{"compound": "cubic LiMg2Pt", "space_group": "Fm-3m", "method": "r²SCAN, from the optical spectrum", "Drude plasma energy ħω_p [eV]": 6.92}
{"compound": "hexagonal Tm2Ir9B6", "space_group": "P6/mmm", "method": "r2SCAN meta-GGA", "formation energy from the elements [eV/atom]": -0.66}
{"compound": "fcc palladium monohydride", "method": "isotropic Eliashberg theory in PBEsol", "isotropic Eliashberg Tc [K]": 36.6, "experiment": "superconducting temperature 9 K (NaCl type)"}
{"compound": "hexagonal BaCrS3", "space_group": "P6_3/mmc", "method": "time-dependent r²SCAN", "energy loss at the strongest EEL peak by time-dependent density functional theory [eV]": 23.8}
{"compound": "orthorhombic InAl2AsTe3", "space_group": "Pmm2", "method": "DFT (PBE)", "net magnetization [Bohr magnetons per atom]": 0.00}
{"compound": "pyrite-type MgSe2", "method": "r²SCAN+rVV10", "lowest optical phonon frequency ω_opt(Γ) [cm^-1]": 81, "frequency of the highest optical mode at the Γ point (LO–TO splitting included) [cm^-1]": 302}
{"compound": "rhombohedral Ba2CuAsF2", "space_group": "R3m", "method": "HSE06 hybrid DFT", "theoretical Eg^dir [eV]": 1.15}
{"compound": "hexagonal Y3Be2Si4", "space_group": "P-62m", "method": "r2SCAN meta-GGA", "formation energy from the elements [eV/atom]": -0.74}
{"compound": "Hg2BO3", "space_group": "P-1", "method": "r²SCAN+D4", "V/N [Å³ per atom]": 16.1}
{"compound": "rhombohedral BaAgCoF6", "space_group": "R3", "system": "spin-restricted", "method": "r²SCAN+U", "theoretical bandgap energy [eV]": 3.32}
{"compound": "monoclinic LiPb2InS4", "space_group": "C2/m", "method": "HSE06 with spin-orbit coupling", "theoretical bandgap energy [eV]": 1.23}
{"compound": "tetragonal KMn4As3", "space_group": "P4/mmm", "method": "r²SCAN+rVV10", "largest atomic magnetic moment [μ_B]": 3.93, "μ0M [T]": 0.00, "energetic preference for ferromagnetism over the lowest-lying alternative ordering [meV per magnetic atom]": -388}
{"compound": "orthorhombic PbYCuSe3", "space_group": "Cmcm", "method": "HSE06 hybrid DFT", "theoretical bandgap energy [eV]": 2.03}
{"compound": "Li3In", "space_group": "Fm-3m", "method": "r2SCAN meta-GGA", "V/N [Å³ per atom]": 18.3}
{"compound": "tetragonal LaAgAu2In4", "space_group": "P4/mmm", "method": "r2SCAN meta-GGA", "formation energy from the elements [eV/atom]": -0.46}
{"compound": "parapierrotite (TlSb5S8)", "method": "HSE06 hybrid DFT", "theoretical Eg^dir [eV]": 2.19}